Computed values

ordered Sc<sub>0.25</sub>In<sub>0.25</sub>Al<sub>0.5</sub>N [No. 156], (10-10) in-plane biaxial strain of -1% by PBEsol -> lowest zone-center optical phonon frequency (negative if imaginary) 73.38 cm⁻¹, mean clamped-ion dielectric constant 5.939, direction-averaged n(0) 2.437
Fe<sub>2</sub>Ni [No. 12] by MACE-MPA-0 (machine-learned potential) -> lowest zone-center optical phonon frequency (negative if imaginary) 91.74 cm⁻¹
NaBiO2 [C2/c] by r2SCAN -> lowest zone-center optical phonon frequency (negative if imaginary) 75.34 cm⁻¹
MgZn<sub>5</sub>O<sub>6</sub> [No. 8] by MACE-MPA-0 (machine-learned potential) -> lowest zone-center optical phonon frequency (negative if imaginary) 92.41 cm⁻¹
GaAl<sub>2</sub>P<sub>3</sub> [No. 44] by PBE -> lowest zone-center optical phonon frequency (negative if imaginary) 114.5 cm⁻¹
AgP<sub>2</sub>BiTe<sub>6</sub>, 2D sheet by PBE -> lowest zone-center optical phonon frequency (negative if imaginary) 21.13 cm⁻¹
delta-WN [No. 187], uniaxial strain ε = +2.4% along [1-100] by PBE -> lowest zone-center optical phonon frequency (negative if imaginary) 429.7 cm⁻¹
Si3C5 [P-43m] by GFN1-xTB (tight binding) -> lowest zone-center optical phonon frequency (negative if imaginary) 356.1 cm⁻¹
LiCuS [F-43m], at 12 GPa by r2SCAN+D3(BJ) -> lowest zone-center optical phonon frequency (negative if imaginary) 235.0 cm⁻¹, mean clamped-ion dielectric constant 6.604
GeO2 [P6422], on the lattice of TiO2 by rigid-ion Morse (force field) -> lowest zone-center optical phonon frequency (negative if imaginary) 126.7 cm⁻¹
GeSi<sub>2</sub>N<sub>4</sub> [No. 74], +1.6% biaxial (001) strain at constant perpendicular cell length by SevenNet-0 (machine-learned potential) -> lowest zone-center optical phonon frequency (negative if imaginary) 153.0 cm⁻¹
CoPd<sub>2</sub>Ni [No. 25] by MACE-MPA-0 (machine-learned potential) -> lowest zone-center optical phonon frequency (negative if imaginary) 111.4 cm⁻¹